## (100)-oriented tetragonal lithium orthoantimonate surface (I4/mmm, No. 139), 10.4 Å thick film
r²SCAN results
ionization energy: 6.0 eV

## (110)-oriented B20 GaPt surface, 6.9 Å thick film
MACE-MPA-0 (machine-learned potential) results
surface energy: 1.0 J/m2

## Cs2O6BrCl (Cm)
GGA-PBEsol results
bulk modulus: 17 GPa

## monoclinic Al3InAs2Sb2 (Pm, No. 6)
mBJ results
hole mass (harmonic mean over directions): 0.259 m_e

## orthorhombic La2OS2 (Pnma, No. 62)
GGA-PBE results
lattice constant a: 16.08 Å
lattice constant b: 4.080 Å
lattice constant c: 7.132 Å
density: 5.081 g/cm³
mean distance to the nearest neighbour: 2.580 Å
shortest distance between two atoms: 2.367 Å

## (11-20)-oriented hexagonal CuIr surface (P-6m2, No. 187), 8.0 Å thick film
GGA-PBE results
density of states within about 0.2 eV of the Fermi level: 1.106 states/eV per atom

## (11-20)-oriented hexagonal Tl3Br2I surface (P-6m2, No. 187), 6.8 Å thick film
r²SCAN results
ionization energy: 5.4 eV

## (010)-oriented Rh2O3(II)-type aluminum(III) oxide surface, 4.8 Å thick film
rigid-ion Morse (force field) results
surface energy: 3.0 J/m2
observed: Al2O3 (phase not stated): mean surface energy 0.905 J/m² (face)

## rhombohedral NbAg3TeS3 (R3m, No. 160)
GGA-PBEsol results
hole mass (harmonic mean over directions): 0.610 m_e
shear modulus (Hill average): 14.18 GPa
Young's modulus (Hill average): 36.44 GPa
highest zone-centre vibration of the computed cell: 388.8 cm⁻¹
Poisson's ratio (Hill average): 0.285
longitudinal speed of sound in a polycrystal: 3.091 km/s

## orthorhombic Ga2In3P3As2 (Imm2, No. 44)
PET-MAD-S 1.6 (machine-learned potential) results
remark: without LO-TO splitting
highest zone-center phonon frequency: 348 cm-1

## (110)-oriented tetragonal Pt2FeMo surface (P4/mmm, No. 123), 7.7 Å thick film
MACE-MPA-0 (machine-learned potential) results
surface energy: 2.2 J/m2

## HgZnSeSO8 (Pm), N substituting for O (site 2 of 6), 1 in 16
GGA-PBEsol results
net spin moment of the cell: 1 μB
largest spin moment on one atom: 0.558 μB

## hP12-tungsten diboride, oxygen substituting for boron (O_{B}) (site 3 of 3), site fraction 1/32
r²SCAN results
lattice constant a: 3.013 Å
lattice constant c: 14.13 Å
mean distance from the doped site to its 3 nearest neighbours: 1.790 Å
change in volume per atom: 1.122 %

## orthorhombic Pb2GeSi5 (Cmm2, No. 35)
r²SCAN results
lattice constant a: 8.160 Å
lattice constant b: 8.194 Å
lattice constant c: 5.907 Å

## NaInS2 (R-3m)
B3LYP results
calculated band gap: 3.1 eV
observed: band gap 2.3 eV

## Zr2CN (R-3m), (10-10) surface, 5.7 Å film
GGA-PBE results
surface energy: 3.1 J/m2

## (0001)-oriented rhombohedral diindium trisulfide surface (R-3c, No. 167), 11.7 Å thick film
GGA-PBE results
remark: doubtful: it includes the strain energy of another functional's geometry
surface energy: 0.1 J/m2

## indium monoantimonide, (110) slab, thickness t ≈ 9 Å
HSE06@PBE results
calculated smallest direct gap: 1.168 eV

## galena (lead monosulfide) (Fm-3m, No. 225), (001) facet, 14.8 Å thick film
vdW-DF-C09 results
remark: doubtful: it includes the strain energy of another functional's geometry
surface energy: 0.5 J/m2

## tetragonal NiRuHf2 (P4/mmm, No. 123)
GGA-PBEsol results
lowest optical phonon at the zone centre (negative if imaginary): 83.79 cm⁻¹

## rhombohedral AlGaInScSe6 (R3, No. 146)
GGA-PBEsol results
density: 5.352 g/cm³
mean distance to the nearest neighbour: 2.581 Å
lattice constant a: 6.643 Å
lattice constant c: 17.79 Å
mean distance from In to its 6 nearest neighbours: 2.764 Å
mean distance from Sc to its 6 nearest neighbours: 2.668 Å

## trigonal ZrHfSe3Te (P3m1, No. 156), sulfur substituting for tellurium (S_{Te}), site fraction 1/4
PET-MAD-S 1.6 (machine-learned potential) results
remark: doubtful: it includes the strain energy of another functional's geometry
substitution energy: -1.3 eV

## (11-20)-oriented rhombohedral Al2CS surface (R3m, No. 160), 6.9 Å thick film
r²SCAN results
electron affinity: 3.6 eV

## GeSiN2O (Cc), (010) surface, 5.7 Å film
PBE+D3(BJ) results
calculated smallest direct gap: 2.148 eV